DFT results

Q: What does transition-state theory on r2SCAN+rVV10 give for the reaction [C2H3O2]* + Hf(OiPr)4 → OiPr* + [C2H3O2]Hf(OiPr)3* (Hf(OiPr)4 = tetraisopropoxohafnium) at a full inhibitor layer of acetic acid (bound by AcOH → C2H3O2* + ½ H2; 7.4 per nm²) on clean W(110) (1.48 nm² supercell, gas pressure 10 Pa) (remark: not checked against measurements; from a constrained structure, not a true saddle; the final products' energy is unknown; with estimated vibrations)?
A: The log10 of the site-normalised net rate (s⁻¹) at 150 °C, parallel reactions not considered is -80.6, the log10 of the site-normalised net rate (s⁻¹) at 250 °C, parallel reactions not considered is -66.3 and the log10 of the site-normalised net rate (s⁻¹) at 350 °C, parallel reactions not considered is -56.6.

Task: estimate the r2SCAN+rVV10 result for the band of the C-H stretch of CH bonded to two C and Ru (5 modes per cell) at the reacting site after the step Si-H* + RuCp2 → Si-Ru(C5H5)* + CpH on H–Si(100)(2×1) with one Si–H bond per dimer atom (cell area 1.2 nm²) (remark: the product may have lower forms).
Answer: position of the band's lowest-lying mode in the harmonic approximation 3212 cm-1 and highest harmonic normal-mode frequency within the band 3235 cm-1

Q: What does r2SCAN+rVV10 give for non-polar orthorhombic (Pbcn) HfO2 with Si on 6.25% of the cation sites (clamped to the polar phase's (001) plane at -2% biaxial strain, in its own lowest orientation, one quasi-random Hf30Si2O64 cell)?
A: The crystal volume per cation-sublattice site is 35.37 Å³ and the average in-plane normal stress, (σ1 + σ2)/2, tension positive is 1.6 GPa.

Task: estimate the r2SCAN+rVV10 result for the band of the torsion of OH bonded to Si (mixed with the symmetric N-C stretch of CH3 bonded to N; the 2nd highest in wavenumber of 3 such; one mode per cell) at the reacting site after the step O-H* + SiMe2(NMe2)2 → O-SiMe(NMe2)2* + CH4 on hydroxylated α-cristobalite SiO2(101) (single silanols, 4.9 OH/nm²) (cell area 1.6 nm²) (remark: not checked against measurements; the product may have lower forms).
Answer: IR intensity per cell with the field normal to the surface 12 km/mol

Task: estimate the HSE06 (partly with r2SCAN force constants) + T-matrix and Boltzmann transport result for the Pb(Al) defect in corundum (aluminium oxide) (q = +1, n_def = 1 × 10²⁰ cm⁻³, no scattering by free carriers) (remark: the same calculation in r2SCAN missed its lab check on dopants that give free carriers; the defect's scattering is probably a little low; may not be converged in the phonon mesh).
Answer: 300 K lattice thermal conductivity k⊥c 24.3 W m-1 K-1 and κL ∥ c at room temperature 25.4 W m-1 K-1

Task: estimate the LAK on r2SCAN geometries result for a Zn atom (bonded to 4 O; to 5 O without the defect; 2.38 Å from the defect) at an O vacancy holding one H (charge -1; as H on metal; the missing O was bonded to 3 In and 1 Zn; nearest metals Zn at 1.5 Å, Zn at 1.7 Å, Zn at 1.8 Å, Zn at 2.4 Å and Zn at 3.2 Å) in amorphous InGaZnO4 (remark: such values missed their lab check; a learned potential made the glass; metals trap two of the electrons, and in HSE06 such forms are almost never as stable as charge +1; includes a lasting rearrangement of the glass).
Answer: ⁶⁷Zn C_Q 27.3 MHz

Q: What does optB88-vdW//rev-vdW-DF2 give for CH3C(ads) → CH3(ads) + C(ads) on mixed-terminated (Al/Co) CoAl(110) (remark: not checked against measurements)?
A: The ΔrE for separately adsorbed species is 0.70 eV.

Task: estimate the LC-ωPBE-D3(BJ)/SMD//B3LYP-D4 result for V–O bond cleavage in VO(OH)2-OVO(OH)2 (a cluster model of V2O5) by HF together with H3O⁺ in aqueous solution (1 M pre-complexed etchant, +3 explicit H2O, new metal-ligand bond forms first) (remark: this method missed its lab check; includes the metal's uptake of water; the metal may hold too few waters; forms with a further bridge, which can be much lower, were left out).
Answer: Gibbs free energy change from the separated reactants to the product complex at 25 °C 18.2 kJ mol⁻¹

Q: What does r²SCAN give for the Rh vacancy defect on the MnP-type RhSi(101) surface terminated by both Rh and Si atoms (topmost atoms moved to the most favorable positions found, as-cut periodicity retained) (remark: not checked against measurements; a lower path may exist)?
A: The hTST prefactor for jumps in the [010] direction is 66 THz and the absolute value of the imaginary vibrational frequency at the transition state, along [010] is 3.1 THz.

Q: What does RPBE//r2SCAN+rVV10 give for the reaction H(g) + CH3* → CH2* + H2(g) (abstraction by a radical) at a surface Si atom on 4H-SiC(0001) that is otherwise covered with H (H on an adjacent Si, 0.98 nm² surface cell) (remark: not checked against measurements)?
A: The reaction energy from separated reactants to separated products is -0.24 eV.

Task: estimate the r2SCAN+rVV10 result for the reaction Si-C + HF → Si-F + H-C of one molecule with one Si-C bond in a-SiC:H (42 at.% H, Si40C44H60) (at one 1.89 Å bond picked as typical, with the attacked Si bonded to 4 C, and the leaving C to 2 H and 2 Si at angles of 105°, 107° and 115° to the bond, in the product) (remark: the glass is a bond-switching model).
Answer: net atomic charge on the attacked Si (Bader) 2.86 e, atoms-in-molecules (AIM) net charge of the leaving carbon -0.61 e, Bader charge on the F atom of the molecule -0.90 e and Bader effective charge of the H atom that undergoes transfer -0.04 e

Q: What does r2SCAN with semicore states give for an O atom (bonded to 1 In and 3 Zn at 1.94 to 2.40 Å) in amorphous In-Zn oxide (In:Zn = 1:3) (defect-free, quenched sample 1) (remark: such values missed their lab check; a learned potential made the glass)?
A: The C_Q(¹⁷O) is 5.16 MHz.

Q: What does HISS + transition-state theory with r2SCAN prefactors give for O vacancy in amorphous In–Ga–Zn–O with a cation ratio In:Ga:Zn of 3:1:2 (realization no. 3 of the 168-atom cell) (remark: a learned potential made the glass; not checked against measurements; the highest saddle's energy is only estimated; corrected for the glass's own relaxation)?
A: The Arrhenius activation energy of the defect diffusivity (q = +2, 100–400 °C) is 1.66 eV and the log10 of the diffusion prefactor in cm²/s (charge +2, 100 to 400 °C) is -0.7.

Q: What does RPBE give for pseudomorphic Ni/W(110) (remark: the same calculation in r2SCAN+rVV10 missed its lab check on wetting)?
A: The energy change per atom on transferring metal from its unstrained bulk to monolayer 1 (negative when it wets) is -0.47 eV, the energy change per atom on transferring metal from its unstrained bulk to monolayer 2 is 0.41 eV, the energy change per atom on transferring metal from its unstrained bulk to monolayer 3 is 0.27 eV, the surface energy change Δγ at 1 ML, with the film metal referenced to its bulk is -1.05 J m⁻², the average energy per atom to desorb the whole first monolayer as free atoms is 4.61 eV and the energy per atom to bury the first monolayer beneath the top substrate layer is 0.98 eV.

Task: estimate the PBE0-D3(BJ) on r2SCAN+rVV10 geometries result for one Kr atom in phosphosilicate glass with one P to eight Si (modelled as Si32P4O74) (at one cell's bottleneck, in a ring of 9 Si and 9 O atoms, centred 1.37 Å from the nearest atom of the undisturbed glass, closest contact Kr to O 2.73 Å) (remark: not checked against measurements; the glass is a bond-switching model).
Answer: bottleneck energy of the easiest permeation path through the glass, relative to the permeant in vacuum 1.58 eV and migration barrier from the lowest-energy site to the highest saddle point on the most favorable path through the glass 1.88 eV

Q: What does r2SCAN+rVV10 give for (cyclopentadienyl)tris(dimethylamido)hafnium adsorbed on Ru(0001), with a full layer of H in fcc hollows (1.01 nm² cell) (remark: a lower, reacted state exists)?
A: The nearest-neighbour distance from the molecule's H to surface Ru is 2.90 Å and the Q_Bader(adsorbate) is 0.10 e.